DFT results

Q: What does r²SCAN+rVV10 give for the reaction [C4H10O3Si]H* + Ru(EtCp)2 → [C4H10O3Si]Ru(EtCp)* + EtCpH (Ru(EtCp)2 = bis(ethylcyclopentadienyl)ruthenium) at a full inhibitor layer of butyltrihydroxysilane (bound by Si(nBu)(OH)3 → SiC4H11O3* + H*; 2.8 per nm²), less one molecule per cell, on amorphous SiO2 with a methylated surface, used as a model of SiOCH, having 2.8 Si-CH3 and 1.4 OH per square nanometer (A = 1.45 nm² per cell) (remark: not checked against measurements; one patch of a glass that a learned potential made; the slab may have a lower form)?
A: The adsorbed-product state energy with respect to the isolated reactants is 0.32 eV.

Task: estimate the r²SCAN with a full core hole result for an O atom (neighbours Ga at 1.82 Å (which has 4 O), Zn at 1.99 Å (4 O), In at 2.09 Å (5 O)) in amorphous InGaZnO4 of low density (5.53 g/cm³) (defect-free, quenched sample 3, 1 eV broadening, energy scale calibrated to ZnO's measured peak) (remark: such values missed their lab check; a learned potential made the glass).
Answer: oxygen K-edge XAS onset (0.25 Mb cross-section threshold) 532.29 eV, normalized first moment of the O K-edge XAS spectrum over 528–548 eV 538.49 eV, oxygen K-edge absorption peak energy (1st of 2 peaks) 534.9 eV and energy of the 2nd of 2 peaks in the O K-edge XANES 544.3 eV

Task: estimate the PBEsol result for interstitial Cr in HfO2 (Pca21) (in the lowest form on its migration path) (remark: the supercell may bias an open shell's anisotropy; not checked against measurements).
Answer: lowest principal elastic dipole moment at charge +3 and E_F = E_v (positive sign: defect expands the lattice) 14.1 eV, intermediate principal value of the force dipole tensor (elastic dipole, positive for dilation of the crystal) in the +3 charge state, E_F at the valence band top 18.0 eV and highest elastic dipole principal value for the defect with charge +3, Fermi level at the top of the valence band (expansion positive) 37.6 eV